Calculated properties

Q: What does SevenNet-0 (machine-learned potential) give for intermetallic WMoRuPt [Ama2, orthorhombic]?
A: The Hill-averaged shear modulus G_H is 61.69 GPa, the Young's modulus (Voigt–Reuss–Hill average) is 172.6 GPa, the ν (Hill average) is 0.399, the speed of sound (longitudinal, polycrystalline) is 4.873 km/s, the polycrystalline shear wave velocity is 2.001 km/s and the Debye temperature from elastic wave velocities is 270.3 K.

Q: What does SevenNet-l3i5 (machine-learned potential) give for cobalt tin germanide (Co₂SnGe₂) [P-3m1, trigonal]?
A: The Hill-averaged shear modulus G_H is 23.05 GPa, the Young's modulus (Voigt–Reuss–Hill average) is 64.43 GPa, the second-order elastic constant C11 is 136.7 GPa, the second-order elastic constant C12 is 77.78 GPa, the second-order elastic constant C13 is 84.02 GPa and the second-order elastic constant C33 is 197.7 GPa.

Task: estimate the SevenNet-l3i5 (machine-learned potential) result for Ta6MoRh [Cmmm].
Answer: Hill-averaged shear modulus G_H 32.87 GPa, Young's modulus (Voigt–Reuss–Hill average) 93.62 GPa, ν (Hill average) 0.424, speed of sound (longitudinal, polycrystalline) 4.039 km/s, polycrystalline shear wave velocity 1.468 km/s and Debye temperature from elastic wave velocities 191.2 K

Q: What does MACE-MPA-0 (machine-learned potential) give for scandium zinc silicide (Sc₂ZnSi₂) [P4/mbm, tetragonal]?
A: The Hill-averaged shear modulus G_H is 60.85 GPa, the Young's modulus (Voigt–Reuss–Hill average) is 148.1 GPa, the second-order elastic constant C11 is 130.5 GPa, the second-order elastic constant C12 is 55.53 GPa, the second-order elastic constant C13 is 59.83 GPa and the second-order elastic constant C33 is 182.9 GPa.